First-principles data

formula  space group  case  theory  remark  result
silicon-I  -  Ge–Se complex (GeSi–SeSi), total magnetic moment 1 μB for q = +1 and 0 μB for q = 0  DD-r²SCAN  such values missed their lab check  0 K emission peak width (FWHM) for capture of a CBM electron by the +1 charge state 0.06 eV; 0 K emission peak width (FWHM) for capture of a VBM hole by the 0 charge state 0.06 eV
monoclinic HfO2  P21/c  C on O's site next to Si on Hf's site, on the O site with 4 Hf neighbours at a mean 2.20 Å, net spin 1 μB at charge -1 and 0 μB at charge -2  DD-r²SCAN  one charge is never the lowest (negative U); such values missed their lab check  0 K emission peak width (FWHM) for capture of a CBM electron by the -1 charge state 0.52 eV
diamond (carbon)  -  Si–H complex (Si_C–H_i), M_tot = 1 μ_B at q = 0, M_tot = 0 μ_B at q = -1, metastable state at q = -1  HISS  the pair isn't bound at some charges; such values missed their lab check  0 K emission peak width (FWHM) for capture of a CBM electron by the 0 charge state 0.33 eV; 0 K emission peak width (FWHM) for capture of a VBM hole by the -1 charge state 0.31 eV
β-Ga2O3  C2/m  S on O's site next to a vacancy of Ga, on the Ga site with 4 O neighbours at a mean 1.84 Å and the O site with 3 Ga neighbours at a mean 1.87 Å, net spin 1 μB at charge +2 and 0 μB at charge +1, in a metastable form at charge +1  r²SCAN  it has rearranged away from the named sites; one charge is never the lowest (negative U); the same atoms are lower as another defect; the host also self-traps holes; such values missed their lab check  0 K emission peak width (FWHM) for capture of a VBM hole by the +1 charge state 0.51 eV
wurtzite gallium(III) nitride  #186  Zn–vacancy complex (ZnGa–VN), total magnetic moment 1 μB for q = +1 and 0 μB for q = 0  DD-r²SCAN  one charge is never the lowest (negative U); such values missed their lab check  0 K emission peak width (FWHM) for capture of a CBM electron by the +1 charge state 0.42 eV